{"formula": "bare (111) face of copper", "case": "reaction [C4H9S]* + Ru(EtCp)2 → EtCp* + [C4H9S]Ru(EtCp) (Ru(EtCp)2 = bis(ethylcyclopentadienyl)ruthenium) at a full inhibitor layer of butanethiol (bound by BuSH → C4H9S* + ½ H2; 6.1 per nm²), less one molecule per cell,, A = 1.48 nm², P = 10 Pa", "xc": "transition-state theory on optB88-vdW//r2SCAN+rVV10", "remark": "not checked against measurements; a higher saddle may lie on the way; an inhibitor lifts off the surface, over an unknown barrier; an unconfirmed saddle; includes a rearrangement of the surface; the top may be a constrained point on the way into the layer; with estimated vibrations", "log10 of the net turnover frequency in s⁻¹ at 150 °C, neglecting competing reactions": -27.3, "log10 of the net turnover frequency in s⁻¹ at 250 °C, neglecting competing reactions": -21.3, "log10 of the net turnover frequency in s⁻¹ at 350 °C, neglecting competing reactions": -17.2}
{"formula": "surface reaction Ti(C6H6)2_ads → Ti(C6H6)_ads + C6H6_ads on Al3Ti(110), Al termination", "xc": "rev-vdW-DF2", "remark": "this method puts whole depositions too far uphill", "energy change of the surface reaction, each species adsorbed on its own [eV]": -1.18}
{"formula": "amorphous InGaZnO4", "case": "O atom (bonded to 2 In and 2 Zn at 1.90 to 2.35 Å), defect-free, quenched sample 8", "xc": "LAK on r2SCAN geometries", "remark": "such values missed their lab check; a learned potential made the glass", "C_Q(¹⁷O) [MHz]": 2.89}
{"formula": "densified amorphous SiO2 network", "case": "one CO2 molecule, guest in the most stable position of one cell, its centre 2.53 Å from the nearest atom of the empty glass, nearest guest–host pair C–O at 2.66 Å", "xc": "r2SCAN+rVV10", "remark": "not checked against measurements; the glass is a bond-switching model", "incorporation energy relative to the isolated gas species (negative if bound) [eV]": -0.24, "change in zero-point energy on dissolution [eV]": 0.04}